Simulation summary

formula  case  method  remark  defect–domain-wall binding energy (positive = attractive) [eV]  magnitude of ΔE between the domains on either side of the wall [eV]
Ce-for-Al substitution at the (11-20) 180° domain wall of wurtzite-structure AlN  armchair inversion domain boundary, charge state +1, one defect per 107 Å² of wall area  r2SCAN on r2SCAN+rVV10 geometries  not checked against measurements; uncorrected for its images' field, which can attract the wall  0.047  0.000